DFT results

At the r2SCAN on r2SCAN+rVV10 geometries level, a free-standing (011) slab of polar orthorhombic (Pca21) HfO2 with 8 cation layers (c as the polar axis, uptake of 2 H2O per surface in a 37 Å² cell) (remark: the same calculation in r2SCAN+rVV10 missed its lab check; includes the effect of the field from its faces' net charge; rough, as the bare film leaves this phase) shows a ΔE_ads per H2O vs. the bare slab (exothermic if negative) of -1.269 eV.